| formula | space group | case | theory | remark | result |
|---|---|---|---|---|---|
| MgO | Fm-3m | B on Mg's site, in its lowest form at each charge | r2SCAN | not checked against measurements | minimum principal component of the elastic dipole tensor, charge state -1, Fermi level at the valence band maximum (positive for expansion) 4.8 eV; intermediate principal value of the force dipole tensor (elastic dipole, positive for dilation of the crystal) in the -1 charge state, E<sub>F</sub> at the valence band top 14.1 eV; largest principal elastic dipole component, q = -1, Fermi level referenced to and set at the VBM (positive sign for lattice dilation) 14.1 eV |
| gas-phase reaction TiCl3(SH) → TiCl3 + SH | - | - | a collision-limit estimate on r2SCAN-D4//PBE0-D3(BJ) | not checked against measurements | log10 of the upper-bound first-order rate constant (s⁻¹) in the high-pressure limit at 200 °C -15.3; log10 of the upper-bound first-order rate constant (s⁻¹) in the high-pressure limit at 300 °C -9.7; log10 of the upper-bound first-order rate constant (s⁻¹) in the high-pressure limit at 400 °C -5.7 |